{"compound": "NiSiSe3", "space_group": "C2/m", "system": "at T = 300 K", "method": "r²SCAN+rVV10", "median phonon group velocity (heat-carrying modes, minimum-κ direction) [km s⁻¹]": 1.0, "median phonon scattering time for heat-carrying modes in the direction of poorest heat conduction [ps]": 27}
{"compound": "PX-phase PTO", "system": "at T = 300 K", "method": "r2SCAN meta-GGA", "κ-weighted median phonon group velocity for transport along the most conductive direction [km s⁻¹]": 1.5, "median heat-carrier lifetime in the most thermally conductive direction [ps]": 2.3}
{"compound": "Al5P3S3", "space_group": "Pmm2", "system": "at 600 K", "method": "r2SCAN meta-GGA", "median phonon group velocity (heat-carrying modes, minimum-κ direction) [km s⁻¹]": 2.1, "median phonon scattering time for heat-carrying modes in the direction of poorest heat conduction [ps]": 23}
{"compound": "SrCaGaGeN", "space_group": "P21/m", "system": "at T = 300 K", "method": "r2SCAN meta-GGA", "median phonon group velocity (heat-carrying modes, minimum-κ direction) [km s⁻¹]": 1.9, "median phonon scattering time for heat-carrying modes in the direction of poorest heat conduction [ps]": 17}
{"compound": "Sr4MgFe2O6S2", "space_group": "P-4m2", "system": "at T = 300 K", "method": "r2SCAN meta-GGA", "median phonon group velocity (heat-carrying modes, minimum-κ direction) [km s⁻¹]": 2.1, "median phonon scattering time for heat-carrying modes in the direction of poorest heat conduction [ps]": 21}
{"compound": "RbCaAs", "space_group": "P4/nmm", "system": "at T = 300 K", "method": "r²SCAN+rVV10", "median phonon group velocity (heat-carrying modes, minimum-κ direction) [km s⁻¹]": 1.4, "median phonon scattering time for heat-carrying modes in the direction of poorest heat conduction [ps]": 8.7}
{"compound": "BaMnO2Se", "space_group": "Cmcm", "system": "at 300 K", "method": "r2SCAN meta-GGA", "median phonon group velocity (heat-carrying modes, minimum-κ direction) [km s⁻¹]": 1.5, "median phonon scattering time for heat-carrying modes in the direction of poorest heat conduction [ps]": 11}
{"compound": "SrDy2S4", "space_group": "Pnma", "system": "at 300 K", "method": "r2SCAN meta-GGA", "κ-weighted median phonon group velocity for transport along the most conductive direction [km s⁻¹]": 1.6, "median heat-carrier lifetime in the most thermally conductive direction [ps]": 8.5}